crystal; space group; system; theory; remark; calculated bandgap [eV]
Ag₂HgGeSe₃Te; Cm, no. 8; under 4 GPa; r2SCAN+SOC; doubtful: the gap is so narrow that the bands may be crossed or inverted; 0.1
Sn₄Pb₂SiC; I4̄, no. 82; -; MS2; -; 0.0
CaNi2Si; Pmmn; on the lattice of BaNi2Si; vdW-DF-cx; -; 0.0
SrCuTeF; P4/nmm, no. 129; +2.4% uniaxial strain parallel to [100]; HSE06; -; 2.4
Sn₅SiO₁₂; Cm, no. 8; -; HSE06; -; 3.2
Au₂Ag₃In; P6̄m2, no. 187; -; HSE06; -; 0.0
La₅YO₉; P3m1, no. 156; -; AM05; -; 3.8
LaRhGe; P-6m2; on the lattice of LaNiGe; vdW-DF-cx; -; 0.0
AuPS2; Cm; +2.4% uniaxial strain along [001]; DD-RSH-CAM+SOC; -; 0.9
MgCdTe₂; R3m, no. 160; ε = -3% along [0001], all other strain components zero; WC; -; 1.2
Ag₂AuTlTiS₄; P4̄2m, no. 111; -; DSH; -; 2.7
PbCdSnS₃; P3m1, no. 156; (0001) in-plane biaxial strain of -0.75%; HSE06; -; 0.8
Ti₂SiGe; Amm2, no. 38; -; HSE06; -; 0.0
BaLaPd₂P₂; P3̄m1, no. 164; under 6 GPa; r2SCAN; -; 0.0
Ba₂Sr₂P₂O; I4/mmm, no. 139; biaxially strained by +2% in the (001) plane, cell otherwise fixed; RS-DDH; -; 1.5
Al5P3As2; R3m; -1.2% biaxial strain in the (0001) plane; HSE06; -; 1.9